With r2SCAN, we obtain for Ca3Mn2FeGe3 (space group Cmme) a ρ of 4.42 g/cm3, a signed distance to the hull of all other phases (positive above) of 57 meV/atom and a cohesive energy per atom of 3.75 eV atom⁻¹.

Calculations on Na3VF6 (space group P21/c) with r2SCAN+U yield a ρ of 3.15 g/cm3 and a signed distance to the hull of all other phases (positive above) of -19 meV/atom. Experiment gives it a density of 3.09 g/cm³ (cryolite, powder).

With r2SCAN, we obtain for Ca2Ru(CN)4 (space group P-1) a ρ of 2.63 g/cm3, a signed distance to the hull of all other phases (positive above) of 289 meV/atom, a cohesive energy per atom of 5.92 eV atom⁻¹ and a density of states at the Fermi energy of 0.06 per eV per atom.

With r2SCAN, we obtain for Eu2O3 (space group C2/m) a ρ of 7.99 g/cm3, a signed distance to the hull of all other phases (positive above) of 28 meV/atom and a cohesive energy per atom of 5.69 eV atom⁻¹. Measurements on Eu2O3 (C2/m) find a density of 7.951 g/cm³ (B-type, monoclinic, theoretical (fully dense)) and a cohesive energy of 5.69 eV per atom (monoclinic, atomization enthalpy at 298 K, thermochemical cycle).

Calculations on Fe2P2O7 (space group P-1) with r2SCAN yield a ρ of 3.86 g/cm3 and a cohesive energy per atom of 5.33 eV atom⁻¹.

With r2SCAN+U, we obtain for Li2Fe2MoO5 (space group P-1) a ρ of 5.13 g/cm3 and a signed distance to the hull of all other phases (positive above) of 45 meV/atom.

With r2SCAN, we obtain for Ba2AuBr2F3 (space group Cmme) (ISPIN = 1) a ρ of 5.67 g/cm3 and a cohesive energy per atom of 4.48 eV atom⁻¹.

With r2SCAN, we obtain for Tc2Al5 (space group C2/m) a ρ of 5.52 g/cm3, a cohesive energy per atom of 4.88 eV atom⁻¹ and a density of states at the Fermi energy of 0.193 per eV per atom.

Calculations on Pa2U2Sb3 (space group P-4m2) with PBE yield a ρ of 10.77 g/cm3, a signed distance to the hull of all other phases (positive above) of 423 meV/atom, a cohesive energy per atom of 4.89 eV atom⁻¹ and a density of states at the Fermi energy of 2.65 per eV per atom.

With r2SCAN+rVV10, we obtain for TlAgCdSe2 (space group Pnma) a ρ of 7.28 g/cm3 and a cohesive energy per atom of 2.87 eV atom⁻¹.

Calculations on LiZnPO4 (space group R3) with r2SCAN yield a ρ of 3.41 g/cm3, a signed distance to the hull of all other phases (positive above) of -23 meV/atom and a cohesive energy per atom of 4.88 eV atom⁻¹.

Calculations on TiH2(BH4) (space group Pban) with PBE yield a ρ of 2.18 g/cm3, a signed distance to the hull of all other phases (positive above) of 196 meV/atom, a cohesive energy per atom of 3.24 eV atom⁻¹ and a density of states at the Fermi energy of 0.29 per eV per atom.

With r2SCAN+rVV10, we obtain for Ca3VN3 (space group P6_3/m) a ρ of 3.09 g/cm3, a signed distance to the hull of all other phases (positive above) of 36 meV/atom and a cohesive energy per atom of 4.98 eV atom⁻¹.

With optB86b-vdW, we obtain for HgSe2 (space group C2/m) a ρ of 7.06 g/cm3 and a signed distance to the hull of all other phases (positive above) of 119 meV/atom.

With r2SCAN, we obtain for Ti4H5 (space group R-3m) a ρ of 4.09 g/cm3, a cohesive energy per atom of 3.80 eV atom⁻¹ and a density of states at the Fermi energy of 0.534 per eV per atom.

Calculations on RbTiCl4 (space group Cmcm) with r2SCAN+rVV10 yield a ρ of 2.79 g/cm3, a signed distance to the hull of all other phases (positive above) of 65 meV/atom and a cohesive energy per atom of 3.92 eV atom⁻¹.